First-principles data

## Sc2TiN2 (R-3m)
PBEsol results
formation energy from the elements: -1.6 eV/atom

## Ti4HfC4 (I4/m)
MACE-MPA-0 (machine-learned potential) results
formation energy from the elements: -0.9 eV/atom

## CaIrPtSi2 (I-4m2)
MS1 results
formation energy from the elements: -0.8 eV/atom

## Cu2InSnSb2 (R3m)
rev-vdW-DF2 results
formation energy from the elements: 0.1 eV/atom

## Ag2Cu3Al2 (C2/m)
r2SCAN+SOC results
formation energy from the elements: -0.1 eV/atom

## Cu2AgZn (Pm)
PBEsol results
formation energy from the elements: 0.0 eV/atom

## SrCuSn (P4/nmm)
PBEsol results
formation energy from the elements: -0.4 eV/atom

## MnOs2Al3 (Cmmm)
MS1 results
remark: doubtful: it includes the strain energy of another functional's geometry
formation energy from the elements: -0.4 eV/atom

## LuAlSn (P-6m2)
HSE06 results
formation energy from the elements: -0.3 eV/atom

## ScCoPdIn (F-43m)
PBEsol results
formation energy from the elements: -0.5 eV/atom

## MgYCuP2 (P3m1)
PBEsol results
formation energy from the elements: -0.9 eV/atom

## IrPt2Ag (Pmmm)
r2SCAN results
formation energy from the elements: 0.1 eV/atom